DFT results

When ScSeO3Cl (P21/m) is calculated with PBEsol, the calculated band gap is 3.95 eV.
We ran PET-OMAD-S (machine-learned potential) on BeMg4S4Te (No. 160) and found that its formation energy is -1.12 eV per atom.
When In5Ga2P3Sb4 (No. 160) is calculated with PET-MAD-S 1.6 (machine-learned potential), the volume is 29.3 Å³ per atom.
We ran PBEsol on ordered Cd0.2Zn0.8Se0.8Te0.2 (No. 160) and found that its volume is 24.5 Å³ per atom.